- BaGaSbF (100) surface (P4/nmm, #129), 4.8 Å thick film: TM work function φ 3.6 eV
- ordered Cd0.8Hg0.2Te (Cm, #8): Stillinger-Weber (force field) V/N 34 Å³/atom